Computed values

| formula | theory | result |
|---|---|---|
| vapor-phase conversion of Nb(CH$_{3}$)$_{3}$Cl$_{2}$ and BH$_{3}$ into NbH(CH$_{3}$)$_{2}$Cl$_{2}$ and BH$_{2}$CH$_{3}$ by exchange of ligands | ωB97X-D3(BJ) | length of the newly formed Nb–H bond in the first product 1.72 Å; MBO(Nb–H) for the new bond in the first product 0.97; Nb Hirshfeld charge (first product) 0.74 e; newly formed B–C bond distance in product 2 1.56 Å; BO_Mayer(B–C) of the new bond in product 2 1.16; Hirshfeld charge on B in the second product 0.18 e |
| gas-phase protolysis NbH3Cp2 + HI → NbH2Cp2I + H2 | ωB97X-D3(BJ) | reacting Nb-H bond length in reactant 1 1.74 Å; Mayer bond order of the reacting Nb-H bond in the first reactant 0.85; Hirshfeld charge q_Nb in reactant 1 0.41 e; second reactant's reacting H–I bond length 1.61 Å; BO_Mayer(H–I) of the reacting bond in reactant 2 0.99 |
| vapor-phase conversion of NbH$_{3}$F$_{2}$ and SiH$_{4}$ into NbH$_{4}$F and SiH$_{3}$F by exchange of ligands | ωB97X-D3(BJ) | length of the newly formed Nb–H bond in the first product 1.70 Å; MBO(Nb–H) for the new bond in the first product 0.95; Nb Hirshfeld charge (first product) 0.75 e; newly formed Si–F bond distance in product 2 1.61 Å; BO_Mayer(Si–F) of the new bond in product 2 1.06; Hirshfeld charge on Si in the second product 0.43 e |